[HSE] low quartz (SiO₂), Fe in an interstitial position (Feᵢ), net magnetization 4 μB (q = 0), 3 μB (q = -1) (remark: one vibration describes it poorly; such values missed their lab check): Huang–Rhys factor S for relaxation in charge state 0 from the geometry of charge state -1 = 43, ħω_eff, charge state q = 0, along the 0/-1 configuration coordinate = 29 meV, Huang–Rhys factor S for relaxation in charge state -1 from the geometry of charge state 0 = 29, ħω_eff, charge state q = -1, along the 0/-1 configuration coordinate = 31 meV, emission FWHM at 0 K for hole capture in charge state -1 = 0.51 eV
[DD-r2SCAN] monoclinic HfO2 [P21/c], Ca on Hf's site, net spin 0 μB at charge 0 and 1 μB at charge -1, in a metastable form at charge -1 (remark: one charge is never the lowest (negative U); one vibration describes it poorly; from an extrapolated curve; such values missed their lab check): Huang–Rhys factor S for relaxation in charge state 0 from the geometry of charge state -1 = 38